Simulation summary

Crystal, Symmetry, Theory, Remark, E_f [eV per atom]
In6CdZn2Y3, "C2/m, No. 12", hybrid DFT (HSE06), -, -0.47
AuIr2Sc4, "R-3m, No. 166", DFT (PBEsol), -, -0.83
MgRh2Li, "Fm-3m, No. 225", DFT (PBEsol), -, -0.09
GaLuO3, "Imma, No. 74", DFT (PBEsol), -, -2.72
Y3PdCu2, P4/mmm, optB88-vdW, -, -0.51
ordered In0.25Ga0.25Al0.5N, "Pmm2, No. 25", DFT (PBEsol), -, -0.83
GeSi9, Imm2, hybrid DFT (HSE06), doubtful: it includes the strain energy of another functional's geometry, 0.00
AlB2-type yttrium diboride, -, hybrid DFT (HSE06), -, -0.63
ordered Rb0.5K0.5LiSe, "P4mm, No. 99", r2SCAN+D3(BJ), doubtful: it includes the strain energy of another functional's geometry, -1.42
InAl2AsSb2, P3m1, PET-MAD-S 1.6 (machine-learned potential), -, -0.29
KLi2Bi, Pmmn, DFT (r2SCAN), -, -0.62
NiTiSi2, "P4/nmm, No. 129", PET-OMat-S (machine-learned potential), -, -0.60
AlClBrI, "P21/m, No. 11", PET-MAD-S 1.6+D3(BJ) (machine-learned potential), -, -1.28
PbNb10Si, "C2/m, No. 12", BLYP, doubtful: it includes the strain energy of another functional's geometry, 0.09
Pd3Se2, "R32, No. 155", hybrid DFT (HSE06), doubtful: it includes the strain energy of another functional's geometry, -0.40
Hf2PdIn, P4/mmm, PET-OMat-S (machine-learned potential), -, -0.38